Computed values

Q: What does r²SCAN+rVV10 give for orthorhombic TiP₂Se₂S₄ (Fdd2, #43)?
A: The net magnetic moment μ is 0.00 μB per atom.

Q: What does r2SCAN meta-GGA give for rorisite (CaClF) (P4/nmm, #129)?
A: The net magnetic moment μ is 0.00 μB per atom.

Q: What does r²SCAN+rVV10 give for orthorhombic Sc₂SnSe₄ (Pnma, #62)?
A: The net magnetic moment μ is 0.00 μB per atom.

Task: estimate the r²SCAN+rVV10 result for rhombohedral Pb₃V₂O₈ (R3̄m, #166).
Answer: net magnetic moment μ 0.00 μB per atom

Q: What does r2SCAN meta-GGA give for hexagonal Ba₂Au₂GaP (P6̄m2, #187)?
A: The net magnetic moment μ is 0.00 μB per atom.

Q: What does r2SCAN meta-GGA give for LaNiAsH2 (P-6m2)?
A: The net magnetic moment μ is 0.00 μB per atom.

Task: estimate the r2SCAN meta-GGA result for orthorhombic Rb₂InBrCl₂ (Immm, #71).
Answer: net magnetic moment μ 0.00 μB per atom

Q: What does r2SCAN meta-GGA give for cubic La₅Ru₃Al₂ (I2₁3, #199)?
A: The net magnetic moment μ is 0.00 μB per atom.

Task: estimate the r²SCAN+rVV10 result for orthorhombic AlC₂N₃Te (Pmmn, #59).
Answer: net magnetic moment μ 0.00 μB per atom

Q: What does r²SCAN+rVV10 give for monoclinic AgTe (P2₁/c, #14)?
A: The net magnetic moment μ is 0.00 μB per atom.

Task: estimate the r2SCAN meta-GGA result for monoclinic PmTaO₄ (P2₁/c, #14) (remark: 4f moments left out).
Answer: net magnetic moment μ 0.00 μB per atom

Q: What does r²SCAN+rVV10 give for cubic PtCuBi (F4̄3m, #216)?
A: The net magnetic moment μ is 0.00 μB per atom.

Q: What does r2SCAN meta-GGA give for cubic YScAl₂ (Fm3̄m, #225)?
A: The net magnetic moment μ is 0.00 μB per atom.

Task: estimate the r2SCAN meta-GGA result for LiNbAs (Pnma).
Answer: net magnetic moment μ 0.00 μB per atom

Q: What does r2SCAN meta-GGA give for monoclinic Na₂TlLuO₄ (P2/c, #13)?
A: The net magnetic moment μ is 0.00 μB per atom.

Q: What does r2SCAN meta-GGA give for trigonal Ti₂AuB₃ (P3̄m1, #164)?
A: The net magnetic moment μ is 0.00 μB per atom.

Task: estimate the r²SCAN+rVV10 result for ZrCl4 (Fdd2).
Answer: net magnetic moment μ 0.00 μB per atom

Task: estimate the DFT (PBEsol) result for hexagonal Mg₂Ir₃Ge (P6₃/mmc, #194).
Answer: net magnetic moment μ 0.00 μB per atom

Q: What does r²SCAN+rVV10 give for hexagonal BaAuH (P6̄m2, #187)?
A: The net magnetic moment μ is 0.00 μB per atom.

Task: estimate the r2SCAN meta-GGA result for triclinic LiZn₃BO₅ (P1, #1).
Answer: net magnetic moment μ 0.00 μB per atom

Q: What does DFT (PBEsol) give for monoclinic MoO₃·H₂O (C2, #5)?
A: The net magnetic moment μ is 0.00 μB per atom.

Task: estimate the r2SCAN meta-GGA result for cubic SrPtSi (P2₁3, #198).
Answer: net magnetic moment μ 0.00 μB per atom

Q: What does r2SCAN meta-GGA give for Sr2MgMoN4 (I-4)?
A: The net magnetic moment μ is 0.00 μB per atom.

Task: estimate the r²SCAN+rVV10 result for tetragonal K₄AgBr₅ (I4/m, #87).
Answer: net magnetic moment μ 0.00 μB per atom